Computed values

Cd2B2O5 in No. 2, N substitutional on O, site multiplicity 2, Wyckoff letter i, coordinates 0.48, 0.15, 0.7 | r2SCAN with HSE06 band edges | transition level above valence band (+1/0) 0.56 eV | transition level below conduction band (+1/0) 3.80 eV | transition level above valence band (0/-1) 2.33 eV | transition level below conduction band (0/-1) 2.02 eV